Computed values

HSE06 predicts that NiPt3Fe2(110) surface (P4/mmm, No. 123) (t_film = 7.6 Å) has a density of electronic states g(E) within roughly 0.2 eV on either side of the Fermi level of 0.373 states/eV per atom, a spin polarization around the Fermi energy of -32.62 % and a maximum site-projected spin moment of 3.604 μB.

PBEsol gives Ir4RuY5(110) surface (P4/mmm, No. 123) (t_film = 9.6 Å) a WF of 3.71 eV.